According to r²SCAN+U, Ca3MoN3 (space group Cmcm) (remark: without LO-TO splitting) has a highest phonon wavenumber at q = 0 (without LO–TO splitting) of 772 1/cm.

According to r2SCAN, CaZr(BO3)2 (calcium zirconium borate) (space group R-3) (remark: without LO-TO splitting) has a highest phonon wavenumber at q = 0 (without LO–TO splitting) of 1239 1/cm.